{"formula": "reaction Ru(PhEt)* → Ru(cyclo[C(CH2CH2)CHCHCHCHCH])* + H* on Ru(10-15)", "case": "PhEt: ethylbenzene", "xc": "harmonic transition-state theory on optB88-vdW//rev-vdW-DF2", "remark": "the same calculation in rev-vdW-DF2 missed its lab check on barriers", "log10(k_f/s⁻¹) at 200 °C": 9.0, "log10(k_f/s⁻¹) at 300 °C": 9.6, "log10(k_f/s⁻¹) at 400 °C": 10.1, "log10 of the reverse reaction rate per site in s⁻¹ at unit coverages and 300 °C": 5.9}
{"formula": "reaction Rh(C2H4)(Cp)* → Rh(C2H4)* + (Cp)* on Rh(111)", "xc": "harmonic transition-state theory on r2SCAN+rVV10//rev-vdW-DF2", "remark": "the same calculation in rev-vdW-DF2 missed its lab check on barriers; DFT didn't follow the whole path; the slab's lower magnetic state isn't used", "log10(k_f/s⁻¹) at 200 °C": 11.9, "log10(k_f/s⁻¹) at 300 °C": 12.1, "log10(k_f/s⁻¹) at 400 °C": 12.2, "log10 of the reverse reaction rate per site in s⁻¹ at unit coverages and 300 °C": 8.9}
{"formula": "surface reaction (CH3)2NNH2(ads) + O(ads) → CH3N(CH2)NH2(ads) + OH(ads) on Mo(110)", "xc": "harmonic transition-state theory on rev-vdW-DF2", "remark": "this method missed its lab check on barriers", "log10 of the forward rate coefficient in s⁻¹ per surface site at 200 °C, for unit coverages of the reactants": -0.2, "log10 of the forward rate coefficient in s⁻¹ per surface site at 300 °C, for unit coverages of the reactants": 2.0, "log10 of the forward rate coefficient in s⁻¹ per surface site at 400 °C, for unit coverages of the reactants": 3.6, "log10 of the reverse reaction rate per site in s⁻¹ at unit coverages and 300 °C": 4.6}
{"formula": "decomposition of chemisorbed or physisorbed CH2CCCHCHC to surface-bound CHCCCHCHC and H on Ni/Si-terminated NiSi(111)", "xc": "harmonic transition-state theory on rev-vdW-DF2", "remark": "this method missed its lab check on barriers", "log10(k_f/s⁻¹) at 200 °C": -1.1, "log10(k_f/s⁻¹) at 300 °C": 1.4, "log10(k_f/s⁻¹) at 400 °C": 3.2, "log10 of the reverse reaction rate per site in s⁻¹ at unit coverages and 300 °C": 1.3}
{"formula": "protonation of adsorbed acac by CH3CH2OH* to form Hacac* and CH3CH2O* on Ir(111)", "case": "Hacac: acetylacetone (enol), acac: acetylacetonate", "xc": "harmonic transition-state theory on r2SCAN+rVV10//rev-vdW-DF2", "remark": "the same calculation in rev-vdW-DF2 missed its lab check on barriers; the saddle is only one stage's, and another may be higher; DFT didn't follow the whole path", "log10 of the forward rate coefficient in s⁻¹ per surface site at 200 °C, for unit coverages of the reactants": 11.0, "log10 of the forward rate coefficient in s⁻¹ per surface site at 300 °C, for unit coverages of the reactants": 11.4, "log10 of the forward rate coefficient in s⁻¹ per surface site at 400 °C, for unit coverages of the reactants": 11.6}
{"formula": "CH3CH(CH3)O transfer from adsorbed AlH2(CH3CH(CH3)O) to the Al-terminated Al3Ti(110) surface (leaving adsorbed AlH2)", "xc": "harmonic transition-state theory on RPBE//rev-vdW-DF2", "log10(k_f/s⁻¹) at 200 °C": 7.2, "log10(k_f/s⁻¹) at 300 °C": 8.1, "log10(k_f/s⁻¹) at 400 °C": 8.8, "log10 of the reverse reaction rate per site in s⁻¹ at unit coverages and 300 °C": 11.4, "log10 of the reactive sticking coefficient at 300 °C": 0.0}
{"formula": "CH3C(C)CH3* dissociation to CH3C(C)CH2* + H* at the (110) surface of tungsten", "xc": "harmonic transition-state theory on r2SCAN+rVV10//rev-vdW-DF2", "remark": "the same calculation in rev-vdW-DF2 missed its lab check on barriers", "log10(k_f/s⁻¹) at 200 °C": 9.4, "log10(k_f/s⁻¹) at 300 °C": 10.0, "log10(k_f/s⁻¹) at 400 °C": 10.4, "log10 of the reverse reaction rate per site in s⁻¹ at unit coverages and 300 °C": 2.0}
{"formula": "reaction Ni(iPr-dad)2* → Ni(CH3CH(CH3)NCHCHNC(CH3)CH3)(iPr-dad)* + H* on Al/Ni-terminated NiAl(110) precovered with 12.2 Al per nm²", "case": "1.64 nm² cell, iPr-dad: 1,4-diisopropyl-1,4-diazabutadiene", "xc": "harmonic transition-state theory on r2SCAN+rVV10//rev-vdW-DF2", "remark": "the same calculation in rev-vdW-DF2 missed its lab check on clean surfaces' barriers; may be too fast, as any rise to the separated fragments isn't counted", "log10(k_f/s⁻¹) at 200 °C": 10.0, "log10(k_f/s⁻¹) at 300 °C": 10.4, "log10(k_f/s⁻¹) at 400 °C": 10.7, "log10 of the reactive sticking coefficient at 300 °C": 0.0}
{"formula": "reaction Ni(acac)* → Ni* + acac* on Ni(111)", "case": "acac: acetylacetonate", "xc": "harmonic transition-state theory on RPBE//rev-vdW-DF2", "log10(k_f/s⁻¹) at 200 °C": -6.5, "log10(k_f/s⁻¹) at 300 °C": -3.4, "log10(k_f/s⁻¹) at 400 °C": -1.2, "log10 of the reverse reaction rate per site in s⁻¹ at unit coverages and 300 °C": 9.5}
{"formula": "Al–Cl bond scission of AlCl* to Al* + Cl* over Cu(111)", "xc": "harmonic transition-state theory on optB88-vdW//rev-vdW-DF2", "remark": "the same calculation in rev-vdW-DF2 missed its lab check on barriers", "log10(k_f/s⁻¹) at 200 °C": 2.5, "log10(k_f/s⁻¹) at 300 °C": 4.2, "log10(k_f/s⁻¹) at 400 °C": 5.5, "log10 of the reverse reaction rate per site in s⁻¹ at unit coverages and 300 °C": 12.4, "log10 of the reactive sticking coefficient at 300 °C": 0.0}
{"formula": "the reaction SiHOH* → OH* + SiH* on Mo/Si-terminated tetragonal MoSi2(110)", "xc": "harmonic transition-state theory on RPBE//rev-vdW-DF2", "log10(k_f/s⁻¹) at 200 °C": 1.3, "log10(k_f/s⁻¹) at 300 °C": 3.3, "log10(k_f/s⁻¹) at 400 °C": 4.7, "log10 of the reverse reaction rate per site in s⁻¹ at unit coverages and 300 °C": 6.3}
{"formula": "reaction Co(iPr-amd)* → Co* + iPr-amd* on Si-terminated CoSi2(111)", "case": "iPr-amd: N,N'-diisopropylacetamidinate", "xc": "harmonic transition-state theory on optB88-vdW//rev-vdW-DF2", "remark": "the same calculation in rev-vdW-DF2 missed its lab check on barriers; the saddle has no imaginary mode on a rigid slab", "log10(k_f/s⁻¹) at 200 °C": 0.0, "log10(k_f/s⁻¹) at 300 °C": 2.1, "log10(k_f/s⁻¹) at 400 °C": 3.6, "log10 of the reverse reaction rate per site in s⁻¹ at unit coverages and 300 °C": 6.7}
{"formula": "the reaction Rh(CH2CHCH2)(CO)2* → Rh(CH2CCH2)(CO)2* + H* on Si-terminated MnP-type RhSi(011) (axes b < a < c)", "xc": "harmonic transition-state theory on rev-vdW-DF2", "remark": "this method missed its lab check on barriers; the barrier may be too low, as DFT didn't follow the whole path", "log10(k_f/s⁻¹) at 200 °C": -3.9, "log10(k_f/s⁻¹) at 300 °C": -0.8, "log10(k_f/s⁻¹) at 400 °C": 1.4, "log10 of the reverse reaction rate per site in s⁻¹ at unit coverages and 300 °C": -2.8, "log10 of the reactive sticking coefficient at 300 °C": 0.0}
{"formula": "reaction Mo(N(CH3)2)4(NH)* → Mo(HN(CH3)2)(N(CH3)2)3N* on Mo/N-terminated β-Mo2N(001)", "xc": "harmonic transition-state theory on RPBE//rev-vdW-DF2", "log10(k_f/s⁻¹) at 200 °C": -3.2, "log10(k_f/s⁻¹) at 300 °C": -0.4, "log10(k_f/s⁻¹) at 400 °C": 1.6, "log10 k_r (s⁻¹) for the reverse reaction at 300 °C": 5.3}
{"formula": "CH3CH(CH3)C(CH3)CH3* → CH3C(CH3)C(CH3)CH3* + H* on the Al-terminated RuAl(100) surface", "xc": "harmonic transition-state theory on r2SCAN+rVV10//rev-vdW-DF2", "remark": "the same calculation in rev-vdW-DF2 missed its lab check on barriers", "log10(k_f/s⁻¹) at 200 °C": 2.5, "log10(k_f/s⁻¹) at 300 °C": 4.4, "log10(k_f/s⁻¹) at 400 °C": 5.8, "log10 of the reverse reaction rate per site in s⁻¹ at unit coverages and 300 °C": 10.1}
{"formula": "reaction Ti(NH2)(Cp)* → Ti(NH2)* + (Cp)* on N/Ti-terminated TiN(100)", "xc": "harmonic transition-state theory on rev-vdW-DF2", "remark": "this method missed its lab check on barriers", "log10(k_f/s⁻¹) at 200 °C": -9.1, "log10(k_f/s⁻¹) at 300 °C": -5.2, "log10(k_f/s⁻¹) at 400 °C": -2.4, "log10 of the reverse reaction rate per site in s⁻¹ at unit coverages and 300 °C": 11.4}
{"formula": "Al(CH3)BrCl* fragmentation step giving AlBrCl* + CH3* on an Al3Sc(111) slab with an Al/Sc mixed termination", "xc": "harmonic transition-state theory on rev-vdW-DF2", "remark": "this method missed its lab check on barriers", "log10(k_f/s⁻¹) at 200 °C": 2.9, "log10(k_f/s⁻¹) at 300 °C": 4.5, "log10(k_f/s⁻¹) at 400 °C": 5.6, "log10 of the reverse reaction rate per site in s⁻¹ at unit coverages and 300 °C": 7.8, "log10 of the reactive sticking coefficient at 300 °C": 0.0}
{"formula": "surface reaction NbI(ads) → Nb(ads) + I(ads) on Si-terminated NbSi2(10-12)", "xc": "harmonic transition-state theory on r2SCAN+rVV10//rev-vdW-DF2", "remark": "the same calculation in rev-vdW-DF2 missed its lab check on barriers", "log10(k_f/s⁻¹) at 200 °C": 3.8, "log10(k_f/s⁻¹) at 300 °C": 5.3, "log10(k_f/s⁻¹) at 400 °C": 6.3}
{"formula": "dissociation of SiH2Cl2* into SiH2Cl* and Cl* on the Si-terminated C54 TiSi2(111) surface precovered with 8.8 Br atoms/nm²", "case": "1.36 nm² cell", "xc": "harmonic transition-state theory on RPBE//rev-vdW-DF2", "remark": "the surface itself rearranges; the layer rearranges into a lower form than its reference; the layer has a lower arrangement that the search missed; counts from the reactant's rearranged layer; the top may be too high, as its layer is in a higher form than the reactant's; the search may have missed a lower arrangement of the layer; may include a further rebuilding of the surface; the layer is metastable; only an estimate, as no saddle converged; the reactant is unbound in this method, so this means little", "log10(k_f/s⁻¹) at 200 °C": -30.8, "log10(k_f/s⁻¹) at 300 °C": -23.4, "log10(k_f/s⁻¹) at 400 °C": -18.2}
{"formula": "elementary step CH3C* → CH3* + C* on CoSi(100) with mixed Co/Si termination", "xc": "harmonic transition-state theory on optB88-vdW//rev-vdW-DF2", "remark": "the same calculation in rev-vdW-DF2 missed its lab check on barriers", "log10(k_f/s⁻¹) at 200 °C": -8.5, "log10(k_f/s⁻¹) at 300 °C": -4.7, "log10(k_f/s⁻¹) at 400 °C": -2.0}
{"formula": "RuF4* ⟶ RuF3* + F* dissociation on the mixed Ru/Si-terminated (110) facet of RuSi (CsCl type)", "xc": "harmonic transition-state theory on rev-vdW-DF2", "remark": "this method missed its lab check on barriers; the barrier may be too low, as DFT didn't follow the whole path; the barrier may be far too high, as the path may not begin at the reactant's lowest pose", "log10(k_f/s⁻¹) at 200 °C": 6.3, "log10(k_f/s⁻¹) at 300 °C": 7.6, "log10(k_f/s⁻¹) at 400 °C": 8.5, "log10 of the reverse reaction rate per site in s⁻¹ at unit coverages and 300 °C": 1.4}
{"formula": "SiCl3I* ⟶ SiCl2I* + Cl* at the Si-terminated (011) facet of PtSi (lattice constants b < a < c)", "xc": "harmonic transition-state theory on rev-vdW-DF2", "remark": "this method missed its lab check on barriers; further bonds break past the saddle", "log10(k_f/s⁻¹) at 200 °C": 9.2, "log10(k_f/s⁻¹) at 300 °C": 9.9, "log10(k_f/s⁻¹) at 400 °C": 10.4, "log10 of the reverse reaction rate per site in s⁻¹ at unit coverages and 300 °C": -3.6, "log10 of the reactive sticking coefficient at 300 °C": -3.1}
{"formula": "the reaction Al(C2H5)* → Al* + C2H5* on Al/Co-terminated CoAl(110)", "xc": "harmonic transition-state theory on RPBE//rev-vdW-DF2", "log10(k_f/s⁻¹) at 200 °C": -5.7, "log10(k_f/s⁻¹) at 300 °C": -2.7, "log10(k_f/s⁻¹) at 400 °C": -0.5, "log10 of the reverse reaction rate per site in s⁻¹ at unit coverages and 300 °C": 7.5}